When a C atom (in C6H18N3Ta; bonded to 3 H and N; one of 6 alike) of the adsorbed product of the step O-H* + O-Ta(NMe2)4* → (O)2Ta(NMe2)3* + HNMe2 (earlier: Ta(NMe2)5 binds at O-H and loses NMe2 as HNMe2) on amorphous SiO2 with 4.1 OH per nm² (coverage 0.69 per nm²) is calculated with PBEsol ΔSCF on r2SCAN+rVV10 geometries (remark: its lab check passed, but had no case like this; one small patch, and a learned potential made the glass; the surface is metastable, as it has a lower form; the product may have lower forms), the C 1s binding energy (referenced to the vacuum level of the adsorbate-free surface, calibrated to one measured line) is 290.85 eV.

When a C atom (bonded to H, N and 2 C; one of 2 alike) of intact adsorbed SiH3(NiPr2) on pristine monoclinic HfO2(-111) (coverage 0.76 per nm²) is calculated with HSE06 ΔSCF on r2SCAN+rVV10 geometries (remark: its lab check passed, but had no case like this; at best metastable, as a reacted form is lower), the C 1s binding energy (referenced to the vacuum level of the adsorbate-free surface, calibrated to one measured line) is 290.69 eV.